Calculated properties

crystal, system, theory, Ge 4p share of the extra electron's orbital in the relaxed anion [%], O 2p share of the extra electron's orbital in the relaxed anion [%], Ge 4s share of the extra electron's orbital in the relaxed anion [%], H 1s share of the extra electron's orbital in the relaxed anion [%], share of the extra electron's orbital in the relaxed anion that lies outside the free atoms' occupied shells [%], root-mean-square radius of the extra electron's orbital in the relaxed anion [Å]
gaseous Ge(O)H2, name: dihydridooxogermanium, ωB97M-V//ωB97X-D3(BJ), 45, 27, 12, 11, 5, 1.9